formula; system; functional; remark; log10(kf/s⁻¹) with zero-point energy correction at 125 °C; log10(kf/s⁻¹) with zero-point energy correction at 400 °C; zero-point-corrected log10 of the reverse reaction rate in s⁻¹ at 125 °C; zero-point-corrected log10 of the reverse reaction rate in s⁻¹ at 400 °C
regular Si-N bond near the interface of nitrided SiO2 on the polar faces of 4H-SiC; 1.6 Å into the amorphous SiO2 from interface 1, the Si face, (0001), of 4H-SiC against nitrided SiO2, total charge 0, reaction: Si-N + H2 → Si-H + H-N; HSE06 + transition-state theory with a kT/h prefactor; "one path at one site in one model; may include a change elsewhere in the stack; not checked against measurements"; -16.4; -4.2; -2.7; 3.9